At the HSE06 hybrid DFT level, near-interface As vacancy in HfO$_2$/GaAs(110) (interface 1 (HfO$_2$ on the upper (110) face of GaAs), 3.1 Å into GaAs, bonded to 4 Ga) (remark: one site in one model; a metastable level; the defect moves or rebonds away from this site; this method missed its lab check; includes rebonding) shows a vertical level above valence band of GaAs (charge 0 to -1) of 1.24 eV, a relaxation energy after the vertical transition (charge 0 to -1) of 0.86 eV and a mass-weighted displacement ΔQ between the charge states (0/-1) of 9.2 amu^½ Å.